Relaxed structures from a DFT study of C on S's site next to Cl on S's site in MoS2 (P63/mmc); 2H polytype, at the measured lattice

They can include metastable forms, forms that only their symmetry keeps from distorting, and reference structures, such as a clean host or a free molecule. Many lattices were held, and may come from another functional. Learned potentials proposed many of the starting structures, and made any amorphous part.

A supercell with the defect (1 C, 1 Cl, 24 Mo and 46 S atoms, charge +1), relaxed in r2SCAN:
72
Lattice="0 10.9777 0 9.507 -5.4889 0 -3.169 0 -12.324" pbc="T T T"
Cl 6.335 -1.838 -11.056
S 3.148 -1.843 -10.776
S -1.564 0.9 -10.778
S 1.59 0.912 -10.767
S 4.75 0.934 -10.776
S 0.015 3.645 -10.775
S 3.163 3.659 -10.759
S 6.335 3.667 -10.77
S -1.586 6.423 -10.776
S 1.573 6.401 -10.767
S 4.726 6.389 -10.777
S 0 9.147 -10.76
Mo 6.334 -3.616 -9.277
Mo 4.794 -0.944 -9.267
Mo -1.632 4.545 -9.267
Mo 1.587 -0.924 -9.217
Mo 0.003 1.824 -9.215
Mo 3.175 1.829 -9.216
Mo 6.334 1.829 -9.22
Mo 1.575 4.564 -9.216
Mo 4.748 4.577 -9.22
Mo -0.014 7.318 -9.215
Mo 3.159 7.314 -9.214
Mo -1.586 10.066 -9.22
C 6.335 -1.835 -8.342
S 3.216 -1.819 -7.681
S 1.592 0.911 -7.664
S 4.771 0.866 -7.682
S -1.622 0.953 -7.684
S -0.053 3.668 -7.681
S 3.168 3.662 -7.663
S 6.336 3.664 -7.665
S -1.607 6.355 -7.682
S 1.572 6.4 -7.664
S 4.785 6.442 -7.684
S -0.003 9.151 -7.663
S 7.917 -0.915 -4.651
S 0 1.832 -4.651
S 1.586 4.576 -4.652
S 0 7.325 -4.651
S 3.174 7.323 -4.651
S 6.337 -3.651 -4.649
S 1.587 -0.915 -4.648
S 4.761 -0.915 -4.65
S 3.174 1.831 -4.65
S 6.338 1.833 -4.65
S 4.756 4.579 -4.649
S 7.924 4.578 -4.647
Mo 7.922 -4.57 -3.098
Mo 3.173 -1.826 -3.097
Mo 6.338 -1.827 -3.092
Mo 1.588 0.918 -3.101
Mo 4.757 0.916 -3.097
Mo 7.925 0.921 -3.101
Mo 0.001 3.664 -3.102
Mo 3.173 3.663 -3.1
Mo 6.34 3.664 -3.096
Mo 1.587 6.411 -3.103
Mo 4.755 6.408 -3.096
Mo 0.002 9.154 -3.095
S 0.002 1.83 -1.552
S 1.59 4.582 -1.553
S 6.338 -3.657 -1.54
S 1.587 -0.91 -1.543
S 4.754 -0.911 -1.54
S 7.922 -0.906 -1.549
S 3.172 1.833 -1.545
S 6.342 1.834 -1.544
S 4.754 4.576 -1.542
S 7.923 4.579 -1.542
S 0.002 7.322 -1.545
S 3.167 7.323 -1.544

A supercell with the defect (1 C, 1 Cl, 24 Mo and 46 S atoms, charge +1), relaxed in HSE06:
72
Lattice="0 10.9777 0 9.507 -5.4889 0 -3.169 0 -12.324" pbc="T T T"
Cl 6.335 -1.836 -11.029
S 3.144 -1.848 -10.759
S -1.559 0.898 -10.761
S 4.751 0.94 -10.759
S 0.019 3.641 -10.759
S 6.335 3.67 -10.752
S -1.588 6.429 -10.759
S 4.721 6.388 -10.761
S 1.594 0.91 -10.75
S 3.163 3.659 -10.741
S 1.569 6.398 -10.749
S 0 9.147 -10.741
Mo 6.335 -3.617 -9.28
Mo 4.794 -0.943 -9.273
Mo -1.632 4.545 -9.272
Mo 1.589 -0.925 -9.215
Mo 0.006 1.822 -9.213
Mo 3.177 1.829 -9.214
Mo 6.334 1.832 -9.219
Mo 1.573 4.563 -9.215
Mo 4.747 4.579 -9.218
Mo -0.016 7.318 -9.213
Mo 3.156 7.312 -9.213
Mo -1.585 10.068 -9.218
C 6.335 -1.835 -8.36
S 3.216 -1.822 -7.697
S 1.595 0.909 -7.677
S 4.772 0.867 -7.698
S -1.619 0.952 -7.699
S -0.052 3.666 -7.697
S 3.167 3.662 -7.677
S 6.335 3.666 -7.679
S -1.608 6.356 -7.698
S 1.569 6.398 -7.676
S 4.783 6.441 -7.7
S -0.003 9.151 -7.678
S 6.338 -3.651 -4.634
S 1.587 -0.914 -4.634
S 4.76 -0.914 -4.634
S 7.917 -0.914 -4.636
S 0 1.833 -4.636
S 3.174 1.832 -4.635
S 6.339 1.833 -4.635
S 1.586 4.577 -4.637
S 4.756 4.579 -4.634
S 7.924 4.578 -4.633
S 0 7.325 -4.636
S 3.173 7.324 -4.636
Mo 7.922 -4.57 -3.099
Mo 3.172 -1.826 -3.098
Mo 6.339 -1.827 -3.093
Mo 1.588 0.918 -3.101
Mo 4.757 0.917 -3.098
Mo 7.925 0.92 -3.101
Mo 0.001 3.664 -3.102
Mo 3.173 3.663 -3.1
Mo 6.34 3.663 -3.097
Mo 1.587 6.411 -3.103
Mo 4.755 6.408 -3.097
Mo 0.002 9.154 -3.096
S 6.338 -3.657 -1.558
S 1.587 -0.909 -1.561
S 4.754 -0.911 -1.557
S 7.923 -0.907 -1.565
S 0.002 1.831 -1.568
S 3.172 1.833 -1.563
S 6.342 1.834 -1.561
S 1.589 4.582 -1.569
S 4.755 4.577 -1.56
S 7.923 4.579 -1.56
S 0.002 7.323 -1.562
S 3.168 7.323 -1.561

A supercell with the defect (1 C, 1 Cl, 24 Mo and 46 S atoms, charge +1), relaxed in PBEsol:
72
Lattice="0 10.9777 0 9.507 -5.4889 0 -3.169 0 -12.324" pbc="T T T"
Cl 6.334 -1.841 -11.025
S 3.145 -1.847 -10.767
S -1.562 0.896 -10.769
S 1.587 0.91 -10.758
S 4.748 0.934 -10.767
S 0.016 3.642 -10.766
S 3.162 3.656 -10.75
S 6.334 3.663 -10.761
S -1.586 6.422 -10.767
S 1.574 6.399 -10.757
S 4.723 6.385 -10.769
S -0.001 9.144 -10.75
Mo 6.333 -3.619 -9.275
Mo 4.793 -0.946 -9.265
Mo -1.633 4.542 -9.264
Mo 1.586 -0.926 -9.211
Mo 0.002 1.822 -9.208
Mo 3.173 1.825 -9.21
Mo 6.333 1.827 -9.214
Mo 1.574 4.563 -9.21
Mo 4.748 4.574 -9.215
Mo -0.014 7.314 -9.209
Mo 3.158 7.311 -9.206
Mo -1.588 10.063 -9.215
C 6.334 -1.837 -8.333
S 3.215 -1.819 -7.68
S -1.624 0.949 -7.684
S 1.591 0.908 -7.66
S 4.769 0.863 -7.681
S -0.053 3.667 -7.68
S 3.168 3.659 -7.661
S 6.335 3.662 -7.663
S -1.608 6.351 -7.681
S 1.571 6.397 -7.66
S 4.786 6.438 -7.684
S -0.005 9.149 -7.661
S 1.588 -0.912 -4.651
S 4.761 -0.912 -4.65
S 7.919 -0.912 -4.651
S 0 1.835 -4.653
S 3.175 1.834 -4.653
S 6.339 1.835 -4.653
S 1.587 4.578 -4.655
S 4.756 4.582 -4.652
S 7.925 4.58 -4.65
S 0.001 7.328 -4.655
S 3.175 7.326 -4.654
S 6.338 -3.65 -4.649
Mo 7.923 -4.567 -3.103
Mo 3.173 -1.823 -3.103
Mo 6.34 -1.824 -3.097
Mo 1.589 0.921 -3.107
Mo 4.758 0.919 -3.103
Mo 7.926 0.924 -3.107
Mo 0.002 3.667 -3.106
Mo 3.174 3.665 -3.106
Mo 6.341 3.666 -3.103
Mo 1.588 6.414 -3.11
Mo 4.756 6.41 -3.101
Mo 0.003 9.156 -3.101
S 1.588 -0.907 -1.553
S 7.924 -0.903 -1.557
S 0.004 1.833 -1.56
S 3.173 1.836 -1.555
S 6.343 1.837 -1.554
S 1.591 4.585 -1.562
S 4.755 4.578 -1.553
S 7.923 4.581 -1.552
S 0.004 7.325 -1.555
S 3.168 7.325 -1.554
S 6.338 -3.655 -1.549
S 4.754 -0.908 -1.549

A supercell with the defect (1 C, 1 Cl, 24 Mo and 46 S atoms, charge +1), relaxed in RPBE:
72
Lattice="0 10.9777 0 9.507 -5.4889 0 -3.169 0 -12.324" pbc="T T T"
Cl 6.335 -1.839 -11.054
S 3.145 -1.845 -10.787
S -1.562 0.896 -10.789
S 1.59 0.911 -10.778
S 4.748 0.935 -10.787
S 0.018 3.643 -10.787
S 3.163 3.657 -10.77
S 6.335 3.665 -10.781
S -1.585 6.424 -10.787
S 1.574 6.4 -10.777
S 4.725 6.385 -10.789
S 0.001 9.145 -10.77
Mo 6.334 -3.621 -9.275
Mo 4.792 -0.944 -9.266
Mo -1.63 4.544 -9.265
Mo 1.588 -0.925 -9.214
Mo 0.003 1.823 -9.212
Mo 3.175 1.827 -9.213
Mo 6.334 1.827 -9.218
Mo 1.574 4.563 -9.213
Mo 4.748 4.575 -9.217
Mo -0.013 7.315 -9.212
Mo 3.159 7.312 -9.212
Mo -1.586 10.064 -9.218
C 6.335 -1.837 -8.324
S 3.217 -1.821 -7.666
S 4.771 0.864 -7.667
S -1.622 0.951 -7.669
S -0.053 3.667 -7.666
S 6.336 3.662 -7.65
S -1.607 6.353 -7.667
S 4.786 6.44 -7.67
S 1.592 0.91 -7.648
S 3.168 3.66 -7.648
S 1.572 6.398 -7.648
S -0.004 9.15 -7.648
S 6.337 -3.649 -4.666
S 1.587 -0.914 -4.663
S 4.76 -0.914 -4.666
S 7.916 -0.913 -4.668
S -0.001 1.833 -4.666
S 3.174 1.833 -4.665
S 6.338 1.835 -4.665
S 1.586 4.578 -4.667
S 4.756 4.581 -4.663
S 7.924 4.579 -4.662
S 0 7.327 -4.666
S 3.174 7.325 -4.666
Mo 7.921 -4.568 -3.101
Mo 3.173 -1.824 -3.099
Mo 6.338 -1.825 -3.096
Mo 1.588 0.92 -3.103
Mo 4.757 0.918 -3.099
Mo 7.925 0.923 -3.104
Mo 0 3.666 -3.105
Mo 3.173 3.664 -3.102
Mo 6.34 3.665 -3.098
Mo 1.587 6.413 -3.105
Mo 4.756 6.41 -3.098
Mo 0.002 9.156 -3.096
S 6.338 -3.655 -1.53
S 1.588 -0.908 -1.532
S 4.754 -0.91 -1.53
S 7.921 -0.904 -1.54
S 0.002 1.831 -1.542
S 3.172 1.835 -1.535
S 6.342 1.835 -1.534
S 1.59 4.584 -1.543
S 4.754 4.578 -1.532
S 7.922 4.581 -1.531
S 0.002 7.323 -1.534
S 3.168 7.325 -1.533
